Within r²SCAN, Ba2PtTiO6 [Fm-3m] is found to have a bulk modulus K of 180 GPa.
cubic In₃GeO₆ [Ia-3, no. 206] was studied in r²SCAN, where its bulk modulus K equals 151 GPa.
Within r2SCAN+D4, tetragonal HfSiTe [P4/nmm, no. 129] is found to have a bulk modulus K of 49 GPa.
tetragonal TlAgO₂ [I4/mmm, no. 139] was studied in r²SCAN, where its bulk modulus K equals 64 GPa.
FePt2SbO8 [P2] was studied in r2SCAN+U, where its bulk modulus K equals 225 GPa.
Within r²SCAN, CaZnTaN3 [Cc] is found to have a bulk modulus K of 126 GPa.
Within r²SCAN, monoclinic Ba₂LaGaO₅ [P2₁/c, no. 14] is found to have a bulk modulus K of 74 GPa.
Within r²SCAN, tetragonal CaCu₂O₂ [I4₁/amd, no. 141] is found to have a bulk modulus K of 92 GPa.
Within r²SCAN, orthorhombic Sn₅TeS₄ [Cmc2₁, no. 36] is found to have a bulk modulus K of 21 GPa.
trigonal TaSi₂P₄ [P-3m1, no. 164] was studied in r2SCAN+D4, where its bulk modulus K equals 54 GPa.
CdHf3N4 [Pm-3m] was studied in r²SCAN, where its bulk modulus K equals 252 GPa.
Within r²SCAN, orthorhombic LaOS [Cmce, no. 64] is found to have a bulk modulus K of 93 GPa.
trigonal Zr₅Al₃ [P-3m1, no. 164] was studied in r²SCAN, where its bulk modulus K equals 107 GPa.
Ta3NbV6Ge2 [P3m1] was studied in r²SCAN, where its bulk modulus K equals 197 GPa.
LiInTi2O6 [Pmc21] was studied in r²SCAN, where its bulk modulus K equals 170 GPa.
Within r²SCAN, orthorhombic MgRhB [Pnma, no. 62] is found to have a bulk modulus K of 154 GPa.
Within r²SCAN, ScGa2 [Imma] is found to have a bulk modulus K of 90 GPa.
inverse spinel NiCo₂O₄ [Imma, no. 74] was studied in r²SCAN, where its bulk modulus K equals 221 GPa.
Ba3Te2O9 [P63/mmc] was studied in r²SCAN, where its bulk modulus K equals 76 GPa.
tetragonal Sr₄TaO₆ [I4/mcm, no. 140] was studied in r²SCAN, where its bulk modulus K equals 105 GPa.
trigonal NaLiMgTe₂ [P3m1, no. 156] was studied in r2SCAN+rVV10, where its bulk modulus K equals 27 GPa.
Within r2SCAN+rVV10, monoclinic NbVO₅ [Cm, no. 8] is found to have a bulk modulus K of 134 GPa.
tetragonal FeZnGa₂ [P4₂/mnm, no. 136] was studied in r²SCAN, where its bulk modulus K equals 95 GPa.
rhombohedral La₂Ge₂Te [R-3m, no. 166] was studied in PBEsol, where its bulk modulus K equals 65 GPa.